Simulation summary

PS in P21/c by r²SCAN+rVV10 -> electron mass (along b) 0.66 m_e, electron mass (at 2° from the normal to the ab plane) 1.3 m_e, electron mass (at 2° from a) 4.3 m_e
Cs2SnSe2S in C2/m by r²SCAN+rVV10 -> electron mass (at 11° from [10−1]) 0.40 m_e, electron mass (along b) 0.56 m_e, electron mass (at 11° from [101]) 0.67 m_e
Rb<sub>2</sub>TlInBr<sub>4</sub> in P2/m by r²SCAN+rVV10 -> electron mass (along b) 0.40 m_e, electron mass (along c) 0.40 m_e, electron mass (normal to the bc plane) 0.69 m_e
FeSnSbO6 in P-31c by r²SCAN+U -> electron mass (in the ab plane) 5.6 m_e
Ca4AsTe2Br in P2/m by r²SCAN+rVV10 -> electron mass (along b) 0.30 m_e, electron mass (along [101]) 0.31 m_e, electron mass (along [10−1]) 1.5 m_e
K2Sn(SH)6 in R-3 by r²SCAN+rVV10 -> electron mass (in the ab plane) 0.72 m_e, electron mass (along c) 0.56 m_e
Rb3PaNp3S8 in R-3m by r²SCAN+rVV10 -> electron mass (in the ab plane) 0.54 m_e, electron mass (along c) 0.88 m_e
SrSmCuS<sub>3</sub> in Pnma by DFT (r2SCAN) -> electron mass (along b) 0.37 m_e, electron mass (along c) 1.0 m_e, electron mass (along a) 1.0 m_e
RbAuS in Cmcm by r²SCAN+rVV10 -> electron mass (along c) 0.25 m_e, electron mass (along b) 0.74 m_e, electron mass (along a) 0.94 m_e
C3H9SBr in P21/m by r²SCAN+rVV10 -> electron mass (at 2° from [101]) 0.64 m_e, electron mass (along b) 0.91 m_e, electron mass (at 10° from [10−1]) 6.4 m_e
La<sub>4</sub>FeGa<sub>3</sub>O<sub>12</sub> in P-1 by r²SCAN+U -> electron mass (along [110]) 5.7 m_e
beta-calcium metaphosphate by DFT (r2SCAN) -> electron mass (at 8° from the normal to the ab plane) 0.59 m_e, electron mass (across that direction) 0.55 m_e
Na<sub>2</sub>Ga<sub>2</sub>GeO<sub>6</sub> in C2/m by DFT (r2SCAN) -> electron mass (along b) 0.32 m_e, electron mass (along a) 0.32 m_e, electron mass (normal to the ab plane) 0.47 m_e
C8H5Br3FNO in P-1 by r²SCAN+rVV10 -> electron mass (at 3° from a) 2.5 m_e, electron mass (at 16° from [01−1]) 6.0 m_e, electron mass (at 12° from [011]) 26 m_e
Cu<sub>2</sub>FeF<sub>9</sub> in P-3m1 by r²SCAN+U -> electron mass (in the ab plane) 1.4 m_e, electron mass (along c) 40 m_e
C<sub>12</sub>H<sub>14</sub>N<sub>2</sub>O in P-1 by r²SCAN+rVV10 -> electron mass (at 4° from a) 1.3 m_e, electron mass (at 8° from c) 16 m_e, electron mass (normal to the ac plane) 49 m_e
CsK<sub>4</sub>AgP<sub>2</sub> in P6<sub>3</sub>/mmc by r²SCAN+rVV10 -> electron mass (in the ab plane) 0.32 m_e, electron mass (along c) 0.20 m_e
Rb<sub>2</sub>VTe<sub>2</sub>S in P-1 by r²SCAN+rVV10 -> electron mass (at 10° from [10−1]) 1.5 m_e, electron mass (at 6° from b) 3.2 m_e, electron mass (at 23° from [1−11]) 20 m_e
Li<sub>3</sub>V<sub>2</sub>O<sub>4</sub>F<sub>2</sub> in P2<sub>1</sub>/m by r²SCAN+U -> electron mass (along a) 3.9 m_e, electron mass (along b) 7.3 m_e
LaGaI<sub>4</sub> in C2/m by r²SCAN+rVV10 -> electron mass (along b) 0.77 m_e, electron mass (at 29° from the normal to the ab plane) 3.7 m_e
MnCr<sub>2</sub>S<sub>4</sub> (manganese thiochromite) in C2/m by DFT (r2SCAN) -> electron mass (along a) 3.2 m_e, electron mass (along b) 3.5 m_e, electron mass (normal to the ab plane) 5.3 m_e
RbNa<sub>2</sub>Ag<sub>3</sub>As<sub>2</sub> in R-3m by r²SCAN+rVV10 -> electron mass (in the ab plane) 0.15 m_e, electron mass (along c) 2.3 m_e
MgIn<sub>2</sub>GeO<sub>6</sub> in R3 by DFT (r2SCAN) -> electron mass (in the ab plane) 0.26 m_e, electron mass (along c) 0.28 m_e
Sr<sub>2</sub>OsN<sub>4</sub> in P2<sub>1</sub>/m by DFT (r2SCAN) -> electron mass (along b) 0.83 m_e, electron mass (along c) 1.1 m_e, electron mass (normal to the bc plane) 2.6 m_e